Simulation summary

Calculations on cubic TaAu₃Te₄ (P-43m) (temperature: 300, bands: hse06, doping: 19) with Boltzmann transport with scattering in proportion to the density of states (r2SCAN's bands fitted to HSE06's, with spin-orbit coupling) yield a Seebeck coefficient with 10¹⁹ electrons per cm³ at 300 K, with scattering in proportion to the density of states of -514 μV/K and a Seebeck coefficient with 10¹⁹ holes per cm³ at 300 K, with scattering in proportion to the density of states of 171 μV/K. With DFT (PBEsol), we obtain for tetragonal Ni₂KAs₂ (I4/mmm) (wavelength: 633, thickness: 10) a yellowness b* of 10, a chroma C* of 15, a share of sunlight that a flat surface absorbs of 49 %, a transmittance of daylight through a film 10 nm thick of 50 %, a width of the hyperbolic range of photon energy of 0.00 eV and a contrast of the reflectance between polarisations at 633 nm of 21 points. With DFT (PBEsol), we obtain for rhombohedral Ta₂MgPbO₆ (R3) (wavelength: 633, thickness: 200) a redness a* of 14, a yellowness b* of 41, a chroma C* of 43, a share of sunlight that a flat surface absorbs of 59 %, a transmittance of daylight through a film 200 nm thick of 1 % and a width of the hyperbolic range of photon energy of 0.00 eV. Calculations on orthorhombic Pt₃PdS₄ (Fmmm) with DFT (r2SCAN) yield a density of 9.09 g/cm³, an energy above competing phases of 1 meV/atom and a cohesive energy of 4.64 eV/atom.